With r2SCAN+rVV10 with HSE06 band edges, we obtain for a V_Mo center in MoCu2Se4 (No. 111) an E(+/0) - E_VBM of 0.31 eV, an E_CBM - E(+/0) of 1.04 eV, an E(0/-) - E_VBM of 0.94 eV and an E_CBM - E(0/-) of 0.41 eV.